amorphous gallium zinc oxide with an atomic Ga:Zn ratio of 1:5, Ga atom (bonded to 4 O; 2.46 Å from the defect) at interstitial H (charge -1; as a hydroxyl; nearest metals Zn at 2.3 Å, Zn at 2.4 Å, Ga at 2.5 Å, Zn at 2.5 Å and Zn at 2.6 Å) by HSE06 on r2SCAN geometries (remark: such values missed their lab check; a learned potential made the glass; it may ionize in a larger cell; metals trap two of the electrons, and in HSE06 such forms are almost never as stable as charge +1; includes a lasting rearrangement of the glass) -> quadrupole coupling C_Q of ⁷¹Ga 20.6 MHz
a 5-layer stack of BN in Ab Ba Ac Cb Bc stacking, sites lettered from the bottom, anions in capitals by optB86b-vdW (remark: not checked against measurements) -> valence band maximum relative to the vacuum above -5.715 eV, conduction band minimum relative to the vacuum above -1.700 eV
reaction Ir(MeCp)(chd)* → Ir(MeCp)* + chd* on Ir(211), chd: 1,3-cyclohexadiene by optB88-vdW//rev-vdW-DF2 (remark: the same calculation in rev-vdW-DF2 missed its lab check; DFT didn't follow the whole path; an earlier saddle may be higher) -> activation barrier from the adsorbed reactant 0.53 eV, energy of the transition state relative to the gas-phase reactant -4.24 eV
elementary step TaCl₅(ads) + Al(ads) → TaCl₄(ads) + AlCl(ads) on the Al-terminated (110) surface of Al₃Ta by harmonic transition-state theory on RPBE//rev-vdW-DF2 (remark: the program warned about an electronic state; a lower path, on which other bonds change too, may exist) -> log10 of the backward rate constant in s⁻¹ (300 °C, per site at unit coverages) -2.6
adsorbed Si₂H₆ on a bare α-Al₂O₃ (0001) surface, coverage 0.73 per nm², reacted: split into Si2H5 (on O) and H (on Al), 1 Si-H bond opened by RPBE-D3//r2SCAN+rVV10 (remark: not checked against measurements; other products may be lower) -> reactive adsorption energy from the gas (negative if exothermic) -1.25 eV
α-quartz SiO2 [P3221], Be on Si's site, charge -2, C2 symmetry, atom: the defect's Be, with 4 O as neighbours by PBEsol at r2SCAN's lattice -> single-atom (Einstein) wavenumber (stiffest axis, with all other atoms held) 702 cm-1
AlN, O-H pair (O_N–Hᵢ), charge 0, Cs symmetry, local vibrational mode: the 3rd highest of 3 by r2SCAN -> harmonic wavenumber 1292 cm-1, harmonic wavenumber (D in place of the defect's H) 955 cm-1
Si(100)-(2×1), with one H on each dimer atom, surface Si atom (bonded to H and 2 Si, and to C of the adsorbate; 0.1 Å above the adsorbate-free surface's top heavy atom; one of 2 alike) beside reacted 3-hexyne (inserted into a surface Si-Si bond), coverage 0.85 per nm² by r2SCAN ΔSCF on r2SCAN+rVV10 geometries (remark: other products may be lower) -> core-level Si 2p3/2 binding energy (from the vacuum level of the adsorbate-free surface, calibrated to one measured line) 104.23 eV, core-level Si 2p3/2 binding-energy shift (relative to the substrate's own line) 0.38 eV, initial-state part of the Si 2p3/2 shift (relative to the substrate's own line) -0.08 eV, final-state (screening) part of the Si 2p3/2 shift (relative to the substrate's own line) 0.46 eV
aqueous deprotonation step [MoO₂F₂(OH)(H₂O)]⁻ → [MoO₃F₂(H₂O)]²⁻ + H⁺ by r2SCAN-D4/SMD//B3LYP-D4 with 12 explicit outer waters (remark: the same calculation in ωB97M-V/SMD missed its lab check; the method's mean absolute error on like measurements is 2.6 log units) -> pKa at 25 °C -0.2
bixbyite In₂O₃, Mg-vacancy pair (MgIn–VO), charge +2, spin 1/2, on the In site with 6 O at a mean 2.19 Å, about C1 symmetry, nucleus: Mg with 5 O at 1.99 to 2.10 Å, part of the defect, 2.03 Å from the atom with the most spin by HSE06 (remark: the isotropic part lacks core polarization) -> isotropic ²⁵Mg hyperfine coupling a 5.33 MHz, axial ²⁵Mg hyperfine coupling b (A∥ = a + 2b) -0.18 MHz
reaction Cu(dmap)* + O* → Cu(CH3N(CH3)CH2C(CH3)O)* + OH* on Cu(111), dmap: 1-dimethylamino-2-propoxide by r2SCAN+rVV10//rev-vdW-DF2 (remark: the same calculation in rev-vdW-DF2 missed its lab check) -> activation barrier from the separately adsorbed reactants 1.22 eV
Zn/Ti co-doped rocksalt AlN with 8.33% Zn and 8.33% Ti on the cation sites, no applied stress, one SQS realization with cell contents Al₄₀Zn₄Ti₄N₄₈ by r2SCAN+rVV10 -> effective coordination number of N 5.9, mean bond length of N 2.036 Å
amorphous Si₃N₄ with 4.3×10¹⁴ cm⁻² NH₂ and 4.3×10¹⁴ cm⁻² NH, reaction [C2H3O2]* + HfCp(NMe2)3 → NMe2* + [C2H3O2]Hf(C5H5)(NMe2)2 (HfCp(NMe2)3 = (cyclopentadienyl)tris(dimethylamido)hafnium) at a full inhibitor layer of acetic acid (bound by AcOH + NH2* → C2H3O2* + NH3; 4.3 per nm²), A = 1.16 nm² per cell by optB88-vdW//r2SCAN+rVV10 (remark: not checked against measurements; a higher saddle may lie on the way; its edge-sharing tetrahedra may be unusually reactive; one patch of a glass that a learned potential made; the slab has a lower form) -> transition-state energy (relative to the separated reactants) 2.32 eV, activation barrier (from the adsorbed state) 3.46 eV
amorphous 1:4:1 indium-gallium-zinc oxide, Ga atom (bonded to 4 O; 2.92 Å from the defect) at an O vacancy (charge +2; the missing O was bonded to 1 In and 2 Ga; nearest metals Ga at 2.4 Å, In at 2.5 Å, Ga at 2.9 Å, Ga at 2.9 Å and Ga at 3.3 Å) by LAK on r2SCAN geometries (remark: such values missed their lab check; a learned potential made the glass) -> quadrupole coupling C_Q of ⁷¹Ga 54.7 MHz
appearance of Cl⁺ from gaseous TeOCl under electron impact (co-products: TeO + 2 e⁻) by B2GP-PLYP-D3(BJ)//ωB97X-D3(BJ) (remark: not checked against measurements) -> thermochemical threshold energy at 0 K 15.28 eV
wurtzite GaN with Mg on 8.33% of the cation sites and Nb on 4.17% of the cation sites, stress-free, one quasi-random Ga42Mg4Nb2N48 cell by r2SCAN (remark: the same calculation in HSE06 missed its lab check) -> computed band gap (counting any defect levels) 2.3 eV